[DFT (PBE)] tetragonal PtNi3Ge4 [No. 123]: DOS near EF (about ±0.2 eV) = 0.523 states/eV per atom
[DFT-LDA] orthorhombic TiWO5 [No. 38], +3% biaxial strain in the (010) plane, other dimensions held (remark: doubtful: the cell's symmetry or starting geometry may have kept it from a lower structure): DOS near EF (about ±0.2 eV) = 0.091 states/eV per atom
[revTPSS] SnBiSbTe4, nanosheet (remark: doubtful): electron affinity χ = 4.42 eV
[PBE0@PBE] monoclinic ordered In0.5GaAl0.5O3 [No. 8]: calculated direct gap Eg,dir = 4.365 eV